| crystal | symmetry | functional | result |
|---|---|---|---|
| Mn4Co8Ge3P | I4/mmm | r2SCAN meta-GGA | largest site-resolved magnetic moment 3.25 Bohr magnetons; magnetization 1.35 T; magnitude of the spin polarization at the Fermi level 99 %; energy of the lowest non-ferromagnetic order relative to the ferromagnetic state 186 meV per magnetic atom |
| FeOCl | Pca2<sub>1</sub> | r2SCAN+U+rVV10 | largest site-resolved magnetic moment 3.73 Bohr magnetons; magnetization 0.00 T; energy of the lowest non-ferromagnetic order relative to the ferromagnetic state -198.1 meV per magnetic atom |